{"formula": "Mg₈PtAg₂", "sg": "C2/m", "xc": "r2SCAN", "ρ × λ (worst axis) [×10⁻¹⁶ Ω m²]": 16.1}
{"formula": "La6Bi2AsTe3", "sg": "C2/m", "xc": "r²SCAN+rVV10", "ρ × λ (worst axis) [×10⁻¹⁶ Ω m²]": 39.9}
{"formula": "Y2Pt2Ge", "sg": "C2/c", "xc": "r2SCAN", "ρ × λ (worst axis) [×10⁻¹⁶ Ω m²]": 36.1}
{"formula": "Li₈LuO₆", "sg": "R-3", "xc": "r2SCAN", "ρ × λ (worst axis) [×10⁻¹⁶ Ω m²]": 35.2, "transport spin polarization [%]": -98}
{"formula": "CaZr₂Pt₂", "sg": "I4/mmm", "xc": "r2SCAN", "ρ × λ (worst axis) [×10⁻¹⁶ Ω m²]": 27.7}
{"formula": "InTi5Se8", "sg": "C2/m", "xc": "r2SCAN", "ρ × λ (worst axis) [×10⁻¹⁶ Ω m²]": 215, "transport spin polarization [%]": -20}
{"formula": "Y₃Rh₂Ge₂", "sg": "Pbcm", "xc": "r2SCAN", "ρ × λ (worst axis) [×10⁻¹⁶ Ω m²]": 44.1}
{"formula": "Sb4AsTe7", "sg": "P-3m1", "xc": "r²SCAN+rVV10", "ρ × λ (worst axis) [×10⁻¹⁶ Ω m²]": 72.2}
{"formula": "HfZrIr₄Zn₂", "sg": "P4/mmm", "xc": "r2SCAN", "ρ × λ (worst axis) [×10⁻¹⁶ Ω m²]": 70.2}
{"formula": "Sr₂AgIn₅", "sg": "Cmcm", "xc": "r2SCAN", "ρ × λ (worst axis) [×10⁻¹⁶ Ω m²]": 44.1}
{"formula": "Y4GaGeTe2", "sg": "P2/m", "xc": "r²SCAN+rVV10", "ρ × λ (worst axis) [×10⁻¹⁶ Ω m²]": 61.2}
{"formula": "Ta₂Co₃Si", "sg": "P6₃/mmc", "xc": "r2SCAN", "ρ × λ (worst axis) [×10⁻¹⁶ Ω m²]": 14.4, "transport spin polarization [%]": -18}
{"formula": "HoNiP", "sg": "P6₃/mmc", "xc": "r2SCAN", "ρ × λ (worst axis) [×10⁻¹⁶ Ω m²]": 18.4}
{"formula": "Co2Rh3Pt2", "sg": "Cmmm", "xc": "r2SCAN", "ρ × λ (worst axis) [×10⁻¹⁶ Ω m²]": 41.5}
{"formula": "Sc₆Rh₅Al", "sg": "Immm", "xc": "r2SCAN", "ρ × λ (worst axis) [×10⁻¹⁶ Ω m²]": 24.4}
{"formula": "Sc2AgZn16", "sg": "R3m", "xc": "r2SCAN", "ρ × λ (worst axis) [×10⁻¹⁶ Ω m²]": 21.6}